First-principles data

orthorhombic (Pca2_1) Hf₀.₅Zr₀.₅O₂(001) ferroelectric capacitor with Ti-terminated TiN(111) electrodes at zero bias, 8 cation planes thick, ordered alloy, rock-salt TiN strained to fit the film, abrupt single-domain model, polarization counted from cubic fluorite, with 1/2 N added for each outermost cation at its top interface, at the bottom electrode / PBEsol on r2SCAN+rVV10 geometries (remark: the same calculation in r2SCAN+rVV10 missed its lab check; a band edge is near the Fermi level in r2SCAN+rVV10, so carriers may spill into the film; electrons in the film probably pin an interface's barrier; includes any change in the interface's bonding) / change in electron Schottky barrier height on polarization reversal (P away from minus toward the electrode) 0.41 eV
orthorhombic (Pca2_1) Hf₀.₅Zr₀.₅O₂(001) ferroelectric capacitor with Pt(110) electrodes at zero bias, single-domain ordered-alloy film of 8 cation layers, abrupt interfaces, fcc-Pt coherently strained to the film, cubic fluorite as the polarization reference / r2SCAN+rVV10 (remark: this method missed its lab check; the electrode is strained by up to 5.7%; an electrode reconstructed; includes any change in the interface's bonding) / change in electron Schottky barrier height on polarization reversal (P away from minus toward the electrode) -0.82 eV / effective screening length of the electrodes -0.056 angstrom